When the (110) ordered Ba$_{0.5}$Sr$_{0.5}$O surface (space group P4/mmm) (8.2 Å film) is calculated with PBE+D4 (remark: doubtful: it includes the strain energy of another functional's geometry), the surface energy is 0.50 J/m2.

When the (11$\bar{2}$0) Sn$_2$GeSeTe$_2$ surface (space group P3m1) (8.5 Å film) is calculated with HSE06@PBE, the electron affinity is 3.85 eV.

We ran PBEsol on Li$_4$SnGe$_3$N$_4$O$_4$ (space group P1) and found that its mean distance from Ge to its 4 nearest neighbours is 1.840 Å.

We ran PBEsol on a neutral selenium self-interstitial in trigonal Se (space group P3$_2$21) (27-atom cell, from the pure elements) and found that its formation energy is 2.20 eV.